Calculated properties

| Formula | System | Functional | Remark | Bader charge of Hf (ground state) [e] | Bader charge of Hf (with the core hole, counting its charge) [e] |
|---|---|---|---|---|---|
| amorphous HfO2 with a surface fluorine density of 6.7 nm⁻² | surface Hf atom (bonded to 6 O, and to Cl of the adsorbate; 3.9 Å below the adsorbate-free surface's top heavy atom) beside intact adsorbed ZrCl4, coverage 0.84 per nm² | r2SCAN on r2SCAN+rVV10 geometries | one small patch, and a learned potential made the glass; the surface is metastable, as it has a lower form; a bond of the surface opens | 2.63 | 2.75 |